Calculated properties

According to PBE, orthorhombic Ti2CdSi (Imma) (remark: doubtful: it includes the strain energy of another functional's geometry) has an energy relative to the Pmmm order of 2.803 meV/atom. At the PET-OMAD-S (machine-learned potential) level, tetragonal Pt6BiSb (I4mm) shows a formation energy of -0.11 eV/atom.